DFT (PBEsol) predicts that rhombohedral lithium hexafluoroaurate (space group R-3) (-0.8% equibiaxial strain in (0001)) has a minimum optical phonon frequency ω_min at the Γ point (imaginary modes negative) of 109.1 1/cm.

GFN1-xTB (tight binding) predicts that Si3Ge2Sn (space group P3m1) has a minimum optical phonon frequency ω_min at the Γ point (imaginary modes negative) of 37.93 1/cm.

SevenNet-l3i5 (machine-learned potential) gives tetragonal Pb2SnTiO6 (space group P4/mmm) a minimum optical phonon frequency ω_min at the Γ point (imaginary modes negative) of -230.7 1/cm.

PET-MAD-S 1.6 (machine-learned potential) gives SnSiO4 (space group Cmmm) a minimum optical phonon frequency ω_min at the Γ point (imaginary modes negative) of 153.4 1/cm.

DFT (r2SCAN) predicts that tetragonal potassium tetrabromoplatinate (space group P4/mmm) has a minimum optical phonon frequency ω_min at the Γ point (imaginary modes negative) of 52.95 1/cm.

SevenNet-l3i5+D3(BJ) (machine-learned potential) gives Ba2GaTaO6 (space group Fm-3m) a minimum optical phonon frequency ω_min at the Γ point (imaginary modes negative) of 126.3 1/cm.

DFT (LDA) gives tetragonal zirconium germanate (space group I-4m2) (+3% equibiaxial strain in (110)) a minimum optical phonon frequency ω_min at the Γ point (imaginary modes negative) of 151.5 1/cm, an average electronic part of the relative permittivity of 4.457 and a static refractive index n(0) averaged over directions of 2.111.

DFT (PBE) predicts that orthorhombic Ga3AlAs4 (space group Amm2) (at a pressure of 6 GPa) has a minimum optical phonon frequency ω_min at the Γ point (imaginary modes negative) of 50.31 1/cm.

PBEsol+D3 gives Ga3AlP2Bi2 (space group Amm2) a minimum optical phonon frequency ω_min at the Γ point (imaginary modes negative) of 24.18 1/cm.

PET-OMAD-S (machine-learned potential) predicts that GaSe (space group I4/mcm) has a minimum optical phonon frequency ω_min at the Γ point (imaginary modes negative) of -54.83 1/cm.

GFN1-xTB (tight binding) predicts that tetragonal SnPbSi14 (space group P-42m) has a minimum optical phonon frequency ω_min at the Γ point (imaginary modes negative) of 54.30 1/cm.

MACE-MPA-0 (machine-learned potential) gives monoclinic Mg2SnSiAs4 (space group C2) a minimum optical phonon frequency ω_min at the Γ point (imaginary modes negative) of 49.52 1/cm.

MACE-MPA-0 (machine-learned potential) predicts that hexagonal CaAgAs (space group P6_3/mmc) (in the unit cell of CaAuAs) has a minimum optical phonon frequency ω_min at the Γ point (imaginary modes negative) of -36.26 1/cm.

DFT (PBEsol) predicts that tetragonal Ag2CoAl (space group P4/mmm) (at a pressure of 6 GPa) has a minimum optical phonon frequency ω_min at the Γ point (imaginary modes negative) of 103.9 1/cm.

DFT (PBEsol) predicts that trigonal AlYO3 (space group P3m1) (at a pressure of 2 GPa) has a minimum optical phonon frequency ω_min at the Γ point (imaginary modes negative) of 145.3 1/cm.

PET-MAD-S 1.6 (machine-learned potential) predicts that orthorhombic TiNbSi2 (space group Immm) (-2.4% strain applied along the [010] axis) has a minimum optical phonon frequency ω_min at the Γ point (imaginary modes negative) of 47.37 1/cm.

MACE-MPA-0 (machine-learned potential) predicts that tetragonal Rb2Ca2AsSb (space group P4mm) (+1.5% equibiaxial strain in (001)) has a minimum optical phonon frequency ω_min at the Γ point (imaginary modes negative) of 46.81 1/cm.

DFT (PBEsol) predicts that rhombohedral CdZnS2 (space group R3m) (-1% equibiaxial strain in (10-10)) has a minimum optical phonon frequency ω_min at the Γ point (imaginary modes negative) of 51.36 1/cm.

PET-MAD-S 1.6+D3(BJ) (machine-learned potential) predicts that Ba3CaCl8 (space group Pm-3m) has a minimum optical phonon frequency ω_min at the Γ point (imaginary modes negative) of 26.66 1/cm.

DFT (PBE) gives AuSiAs (space group F-43m) (on the lattice of NiSiAs) a minimum optical phonon frequency ω_min at the Γ point (imaginary modes negative) of 235.7 1/cm.

DFT (PBEsol) gives a freestanding sheet of InGaSSe (isotropic in-plane strain of -0.75%) a minimum optical phonon frequency ω_min at the Γ point (imaginary modes negative) of 51.11 1/cm.

PET-OMat-S (machine-learned potential) gives rhombohedral WSi4C5 (space group R3m) a minimum optical phonon frequency ω_min at the Γ point (imaginary modes negative) of 78.68 1/cm.

DFT (PBEsol) predicts that monoclinic MgZn2Te3 (space group Cm) (+3% [100] uniaxial strain, lateral dimensions fixed) has a minimum optical phonon frequency ω_min at the Γ point (imaginary modes negative) of 39.66 1/cm.

RPBE predicts that MgGeN2 (space group P3m1) (+3% biaxial strain in the (0001) plane) has a minimum optical phonon frequency ω_min at the Γ point (imaginary modes negative) of 163.8 1/cm.

DFT (PBEsol) predicts that fluorite-type barium chloride (+1.5% [001] uniaxial strain, lateral dimensions fixed) has a minimum optical phonon frequency ω_min at the Γ point (imaginary modes negative) of 125.8 1/cm and an average electronic part of the relative permittivity of 3.005.

PET-OMAD-S (machine-learned potential) predicts that orthorhombic W2Nb3 (space group Fmmm) has a minimum optical phonon frequency ω_min at the Γ point (imaginary modes negative) of 65.68 1/cm.

PET-MAD-S 1.6 (machine-learned potential) gives rhombohedral In4S3Se3 (space group R32) (-1.2% equibiaxial strain in (10-10)) a minimum optical phonon frequency ω_min at the Γ point (imaginary modes negative) of 53.65 1/cm.

SevenNet-0 (machine-learned potential) predicts that monoclinic W2MoGe3Si3 (space group Cm) has a minimum optical phonon frequency ω_min at the Γ point (imaginary modes negative) of 68.01 1/cm.

MACE-MPA-0 (machine-learned potential) predicts that tetragonal BaCaZr2O6 (space group I-42m) has a minimum optical phonon frequency ω_min at the Γ point (imaginary modes negative) of -110.6 1/cm.

MACE-MPA-0 (machine-learned potential) predicts that Mg2CdZnO4 (space group P4/mmm) has a minimum optical phonon frequency ω_min at the Γ point (imaginary modes negative) of 100.4 1/cm.

SevenNet-0 (machine-learned potential) gives Sn2GePb (space group Pmm2) a minimum optical phonon frequency ω_min at the Γ point (imaginary modes negative) of 32.96 1/cm.

PET-MAD-S 1.6 (machine-learned potential) gives Cu2V3S6Te (space group P-62m) a minimum optical phonon frequency ω_min at the Γ point (imaginary modes negative) of -70.31 1/cm.